First-principles data

Crystal; Space group; Functional; Alloy formation enthalpy from the Fm-3m parent compounds TiFe2Si and TiRu2Si [meV per atom]
Ti3Fe2Ru4Si3; No. 44; rev-vdW-DF2; 30.54